Simulation summary

Crystal, Symmetry, Case, Method, Remark, Result
C-type yttrium(III) oxide, -, yttrium-site zirconium, HSE06, shallow levels aren't counted, most positive stable net charge 1 e; lowest stable charge state q_min -1 e
HfO2 (hafnium dioxide), Pca21, aluminum-yttrium pair (Al_Hf–Y_Hf), PBE0, the host may rearrange around Al_Hf–Y_Hf(+1), (1+/0) defect level above the top of the valence band 0.89 eV
SiSe2 (silicon(IV) selenide), I4/mcm, silicon-site phosphorus, r2SCAN+rVV10 with HSE06 band edges, -, number of unpaired electrons (q = +1) 0.00; number of unpaired electrons (q = 0) 1; number of unpaired electrons (q = -1) 0.00
NaCuZrS3, Cmcm, "zirconium-site nickel, in the growth limit that most favours this defect", r2SCAN with HSE06 band edges, -, "E_f(q = +2, EF = E_VBM) 2.32 eV; E_f(q = +1, EF = E_VBM) 1.88 eV; E_f(q = 0, EF = E_VBM) 1.60 eV; E_f(q = -1, EF = E_VBM) 1.88 eV; E_f(q = -2, EF = E_VBM) 2.42 eV; E_f(q = -3, EF = E_VBM) 4.21 eV"
alpha-trisilicon tetranitride, -, interstitial zinc atom, r2SCAN with HSE06 band edges, further charges may be stable, (2+/1+) defect level above the top of the valence band 2.73 eV; (2+/1+) defect level below the bottom of the conduction band 3.41 eV; (1+/0) defect level above the top of the valence band 3.47 eV; (1+/0) defect level below the bottom of the conduction band 2.66 eV; (0/2-) defect level above the top of the valence band 5.51 eV; (0/2-) defect level below the bottom of the conduction band 0.62 eV
HfZrO4 (hafnium zirconate), Cmmm, "neutral zirconium vacancy, Zr-rich limit", r²SCAN, -, defect formation energy without geometry optimisation 19.21 eV; total magnetic moment change ΔM 2 μ_B
Hg3CdTe4, Pmn21, "(010) face, top layer HgCdTe2, then Hg2Te2", r2SCAN+rVV10, -, outward shift δz of outer Te atoms with respect to mid-slab 0.26 Å; outward shift δz of outer Cd atoms with respect to mid-slab -0.72 Å; outward shift δz of outer Hg atoms with respect to mid-slab -0.70 Å
Y2Cu2O5, Pnma, "(001) face, top layer CuO2, then Y2CuO3, from the bulk band edges", r²SCAN, -, ionization energy 4.74 eV